When Rh₅SnB₂ (Immm) is calculated with r²SCAN, the mean Bader basin volume (Rh) is 14.9 Å³, the mean Bader basin volume (Sn) is 16.3 Å³ and the mean Bader basin volume (B) is 6.5 Å³.
We ran r2SCAN+rVV10 on Rb₂CrSe₃ (Cmcm) and found that its mean Bader basin volume (Rb) is 28.5 Å³, its mean Bader basin volume (Cr) is 11.3 Å³ and its mean Bader basin volume (Se) is 37.7 Å³.